HfO2:(In,Nb) in the polar Pca2₁ phase, on 3.12% and 3.12% of cation sites respectively, zero stress, single Hf30InNbO64 SQS, lowest-energy unconstrained switching path found, 32 f.u. reversed by HSE06 on r2SCAN+rVV10 geometries -> calculated energy band gap (at the transition state) 4.84 eV
pair of neutral C and La atoms in vacuum, lowest electronic state found, classical scattering, repulsive part of the potential, vs. center-of-mass energy by scalar-relativistic PBE0 (remark: not checked against measurements) -> MTCS at 100 eV 2.90 Å², MTCS at 300 eV 1.69 Å², MTCS at 1000 eV 0.799 Å², MTCS at 3000 eV 0.352 Å²
gas-phase dissociative electron attachment e⁻ + SbH(NHMe)2 → SbH(NHMe)⁻ + NHMe by PBE0-D3(BJ)//ωB97X-D3(BJ) (remark: not checked against measurements) -> minimum energy thermochemically required for the reaction at 0 K 1.29 eV
HfSiO4 (I4_1/amd, no. 141), hafnium monovacancy complexed with phosphorus substituting for silicon, q = -1, point group C1 by r2SCAN (remark: further local modes may be missing) -> mean separation of the defect's phosphorus atom from 4 neighbouring oxygen atoms 1.540 angstrom, bond length r(O–O) in the defect center 1.487 angstrom, net integrated spin magnetization 0 μ_B
MoO2(PO4)(OH)(H2O)²⁻ (aq), distorted octahedral, singlet, ligand bound by 2 phosphoryl O; ligand, in any protonation state: phosphate by ωB97M-V/SMD//B3LYP-D4 with no outer waters -> lowest Wiberg bond order from Mo to the ligand's phosphoryl O 0.38, highest Wiberg bond order from Mo to the ligand's phosphoryl O 0.60, minimum Mo=O Wiberg bond order 1.63, largest Wiberg bond order between Mo and an oxo ligand 1.71, Mo-OH bond order (Wiberg) 0.75, Wiberg bond index for Mo–O(aqua) 0.12
amorphous In-Zn-O with In:Zn = 1:3, O atom (neighbours Zn at 1.88 Å (which has 3 O), In at 2.13 Å (5 O), In at 2.26 Å (6 O), In at 2.41 Å (5 O); 2.52 Å from the defect) at an O vacancy (charge +1; the missing O was bonded to 2 In and 2 Zn; nearest metals Zn at 1.8 Å, In at 2.1 Å, Zn at 2.2 Å, In at 2.9 Å and Zn at 3.0 Å) by LAK on r2SCAN geometries (remark: not checked against measurements; a learned potential made the glass; it may ionize in a larger cell; this form is never the stable one in HSE06) -> isotropic component of the ¹⁷O hyperfine tensor -51.2 MHz, smallest-magnitude ¹⁷O A-tensor principal component -41.9 MHz, intermediate-magnitude principal value of the ¹⁷O hyperfine tensor -42.2 MHz, principal value of A(¹⁷O) with the largest magnitude -69.6 MHz
H-terminated Si(110) with one H per top-layer Si atom, reaction Si-H* + SiMe3(NMe2) → Si-SiMe3* + HNMe2 (ligand exchange on a hydrogen-ended surface), 1.25 nm² surface cell by ωB97M-V//r2SCAN+rVV10 with a CCSD(T) cluster correction (remark: not checked against measurements) -> pre-reaction adsorption energy, negative when bound -0.49 eV, reaction energy after desorption of the gaseous product, relative to the separated reactants 0.33 eV, energy of the adsorbed products relative to the separated reactants, before desorption -0.03 eV, product desorption energy 0.37 eV
a-InGaZnO4 (cooling rate 3 K/ps), O atom (bonded to 3 In and 1 Ga at 1.85 to 2.30 Å), melt-quench model no. 8, without defects by LAK on r2SCAN geometries (remark: such values missed their lab check; a learned potential made the glass) -> ¹⁷O quadrupolar coupling constant C_Q -3.05 MHz
the reaction Co(CH3)Cl* → CoCl* + CH3* on Co(0001) by r2SCAN+rVV10//rev-vdW-DF2 (remark: this method puts whole depositions too far uphill) -> ΔE_rxn (species adsorbed separately) -0.16 eV
amorphous Ta2O5 with 4.7 OH per nm², reaction O-H* + AlMe2(OiPr) → O-AlMe(OiPr)* + CH4 (first ligand exchange), 1.27 nm² cell by HSE06-D3(BJ)//r2SCAN+rVV10 (remark: not checked against measurements; one patch of a glass that a learned potential made) -> pre-reaction adsorption energy, negative when bound -2.57 eV, reaction energy after desorption of the gaseous product, relative to the separated reactants -3.47 eV, energy of the adsorbed products relative to the separated reactants, before desorption -3.76 eV, product desorption energy 0.29 eV
orthorhombic Hf0.5Zr0.5O2(100) on amorphous SiO2, Hf atom (bonded to 6 O at 2.04 to 2.22 Å; 2.2 Å from the defect's centre; 1.5 Å into the orthorhombic Hf0.5Zr0.5O2 from the interface) at an O vacancy (charge +2; 0.4 Å into the orthorhombic Hf0.5Zr0.5O2 from the interface) in a stack by PBEsol ΔSCF on HSE06 geometries (remark: atoms' shifts narrowly missed their lab check; one small model of the interface; the alloy is an ordered stand-in; atoms move off their sites; the frozen core made Hf's shifts 21% too large in test molecules) -> Hf 4f binding energy shift with respect to the same atom without the defect 0.88 eV, initial-state part of the defect-induced Hf 4f BE shift (same atom, with vs. without the defect) 0.93 eV, ΔEB^final(Hf 4f), screening term only, vs. the same atom without the defect -0.05 eV
a-Al2O3 with an OH site density of 7.2 sites/nm², reaction O-H* + HfCl4 → O-HfCl3* + HCl at a full inhibitor layer of (dimethylamino)trimethylsilane (bound by SiMe3(NMe2) + H* → SiC3H9* + C2H7N; 2.7 per nm²), 1.11 nm² periodic slab, gas held at 10 Pa by transition-state theory on optB88-vdW//r2SCAN+rVV10 (remark: not checked against measurements; one patch of a glass that a learned potential made; the slab has a lower form; with estimated vibrations) -> activation energy for reaction out of the adsorbed state from the Arrhenius equation at 250 °C 0.68 eV, log10 of the rate constant from the adsorbed state in s⁻¹ at 250 °C 6.6, log10 of the reverse rate constant in s⁻¹ at 250 °C 10.2, log10 γ (γ = reaction probability per collision) at 250 °C -4.3
Mg_Ga at the 180° (10-10) domain wall in wurtzite GaN, IDB* zigzag wall, q = -1, 99 Å² of wall per defect, wall kept planar as it moves by LDA on r2SCAN+rVV10 geometries (remark: not checked against measurements; uncorrected for its images' field, which can attract the wall) -> easier-direction activation barrier for a domain-wall step across the defect 3.374 eV, harder-direction activation barrier for a domain-wall step across the defect 3.576 eV, overall activation energy for the domain wall to cross the defect, easier direction 3.576 eV, largest overall uphill energy for the domain wall to get past the defect, harder of the two directions 3.577 eV
clean W(110), reaction C4H7O* → C3H7* + CO* at a full inhibitor layer of butanoic acid (bound by nPrCOOH → C4H7O* + O* + ½ H2; 4.0 per nm²), 1.48 nm² supercell by r2SCAN+rVV10 (remark: this method missed its lab check on layers' densities and losses; the products may lie far above their lowest places) -> reaction energy before product desorption 1.71 eV
a free-standing (101) film of 5 cation layers cut from tetragonal (P42/nmc) ZrO2, indexed on a 3.6 × 3.6 × 5.2 Å cell, with 4 H2O taken up on each face per 45 Å² cell by one-shot HSE06 on r2SCAN+rVV10 orbitals and geometries (remark: not checked against measurements; sensitive to the arrangement of H; the k-mesh can miss a band edge) -> two-surface average ionization energy (IE) 6.66 eV, electron affinity χ (two-surface average) 0.94 eV, calculated energy band gap (counting any surface states) 5.72 eV
Ru(0001) with 4.0 Cl/nm² on the terrace, etch step *RuO3 + *Cl → RuO3Cl(g) (the Ru is an adatom, and takes Cl from the terrace), 1.01 nm² surface cell by RPBE//r2SCAN+rVV10 (remark: not checked against measurements; the open-shell product is less sure) -> energy of reaction with the products at infinite separation 3.95 eV
amorphous 4:1:1 indium-gallium-zinc oxide, Zn atom (with a share of the trapped electrons; neighbours O at 1.97, 1.98 and 2.47 Å; nearest metal In at 2.53 Å; 2.32 Å from the defect) at interstitial H (charge -1; as a hydroxyl; nearest metals Zn at 2.3 Å, In at 2.5 Å, In at 2.6 Å, In at 2.6 Å and In at 2.8 Å) by HSE06 ΔSCF on r2SCAN geometries (remark: not checked against measurements; a learned potential made the glass; it may ionize in a larger cell; metals trap two of the electrons, and in HSE06 such forms are almost never as stable as charge +1; without the cell's charged background, about 0.2 eV higher per unit of positive charge) -> Zn 2p chemical shift in binding energy, referenced to the average of all Zn sites in the defect-free film -0.12 eV
hafnium incorporated at one Si lattice site 2.5 Å beneath the Si-terminated (112) surface of WSi2 (tetragonal) by rev-vdW-DF2 (remark: this method missed its lab check on pure metals) -> energy to replace one silicon atom with hafnium using the elemental solids as reservoirs 0.94 eV, segregation energy relative to the equivalent site 4.4 Å below the surface (negative if this site is favored) -0.23 eV
SiO2 on the polar faces of 4H-SiC, added F atom (bonded to 1 C at 1.33 Å; 1.7 Å into the amorphous SiO2 from the interface at the Si face (0001) of 4H-SiC) at a C dangling bond (backed by three Si, a C adatom over a second-layer C) with added F (charge 0; 1.1 Å into the amorphous SiO2 from the interface at the Si face (0001) of 4H-SiC) in a stack by HSE06 (remark: one small model of the interface) -> net charge on F from ground-state IAO population analysis -0.26 e
gaseous SiHClBr, name: bromochlorosilyl radical by r2SCAN-D4//ωB97X-D3(BJ) -> adiabatic ionisation potential (AIP) 7.84 eV
ferroelectric orthorhombic HfO2, nitrogen substituting for oxygen, ground-state structure at each charge state q by HSE06 (remark: its two charges lie on unlike sites or axes; not checked against measurements) -> acceptor ionization energy (0/1−) 1.93 eV, dε(0/-1)/dP, referenced to the VBM 5 meV/GPa, pressure coefficient of the depth of the (0/-1) charge transition level below the conduction band edge 4 meV/GPa
clean Mo(110), C atom (bonded to 3 H and Si; one of 3 alike) of intact adsorbed SiMe3(NEt2), adsorbed at a surface density of 0.89 × 10¹⁴ per cm² by RPBE ΔSCF on r2SCAN+rVV10 geometries (remark: its lab check passed, but had no case like this) -> C 1s BE (vs. EF, one-point calibration to experiment) 284.27 eV
non-crystalline AlF3, reaction Al(NMe2)* + F* + HNMe2(g) → Al(NMe2)2* + HF(g) at a top Al atom (originally bonded to 5 F), 1.39 nm² surface cell by rev-vdW-DF2//r2SCAN+rVV10 (remark: not checked against measurements; one site of one small amorphous model) -> reaction energy for uptake of the ligand 0.71 eV
V_O with added S near the a-SiO2/a-InGaZnO4 interface (model 2), d_int = 0.4 Å (in a-SiO2, from interface #1) by TASK (remark: one site in one model; a metastable level in HSE06; includes a wider rearrangement of the stack; the same calculation in HSE06 missed its lab check) -> trap energy ET − EV for the +3/+2 transition, with respect to the a-InGaZnO4 valence band 0.52 eV, trap energy ET − EV for the +2/+1 transition, with respect to the a-InGaZnO4 valence band 0.17 eV